[HSE06 on r2SCAN+rVV10 geometries] nonpolar o-phase (Pbcn) Hf0.5Zr0.5O2 (001) film with 5 layers of metal ions and vacuum on both sides, bare slab with cations ordered in alternating Hf and Zr planes, Miller indices for a 5.0 × 5.7 × 5.2 Å cell (remark: not checked against measurements; the k-mesh can miss a band edge): two-surface average ionization energy (IE) = 7.53 eV, χ (mean of both faces) = 2.46 eV, calculated energy band gap (counting any surface states) = 5.07 eV
[one-shot HSE06 on r2SCAN+rVV10 orbitals and geometries] free-standing ZrO2 slab (parent phase: tetragonal P42/nmc, orientation: (100), cation layers: 8), reference cell for hkl: 3.6 × 3.6 × 5.2 Å, adsorbate loading per face: 3 H2O per 37 Å² (remark: this method missed its lab check; some molecules are loosely bound and turn easily; sensitive to the arrangement of H; the k-mesh can miss a band edge): IP (bulk VBM, average of both sides) = 7.31 eV